compound; functional; energy barrier measured from the isolated adsorbed reactants [eV]
the reaction cyclo[C(CHCH3)CHCHCHCH]* + O* → cyclo[C(CHCH2)CHCHCHCH]* + OH* on Mo(110); RPBE//rev-vdW-DF2; 1.20